According to r²SCAN+rVV10, an m-HfO2 (111) slab in vacuum (P21/c, 5 cation layers) (with 3 HCl taken up on each face per 49 Å² cell) (remark: not checked against measurements) has a cation sublattice layer spacing L1–L2 (L1 at the surface, both faces averaged) of 2.827 Å and a cation sublattice layer spacing L2–L3 (L1 at the surface, both faces averaged) of 2.821 Å.
At the r²SCAN+rVV10 level, an unsupported (111) nanosheet of 5 cation layers taken from the cubic P-43m polymorph of ZrO2 (at -4.5% biaxial strain, bare, held to its symmetry) (remark: not checked against measurements; keeps its phase only while its symmetry is held) shows an interlayer spacing between cation layers 1 and 2 (numbered from the positively polarized surface) of 3.091 Å, an interlayer spacing between cation layers 2 and 3 (numbered from the positively polarized surface) of 3.159 Å, an interlayer spacing between cation layers 3 and 4 (numbered from the positively polarized surface) of 3.161 Å and an interlayer spacing between cation layers 4 and 5 (numbered from the positively polarized surface) of 3.157 Å.
At the r²SCAN+rVV10 level, a free-standing fluorite-type CeO2 (Fm-3m) nanosheet with (100) faces and 6 cation layers (at +2% biaxial strain, bare) (remark: not checked against measurements) shows a cation sublattice layer spacing L1–L2 (L1 at the surface, both faces averaged) of 2.714 Å, a cation sublattice layer spacing L2–L3 (L1 at the surface, both faces averaged) of 2.696 Å and a cation sublattice layer spacing L3–L4 (L1 at the surface, both faces averaged) of 2.691 Å.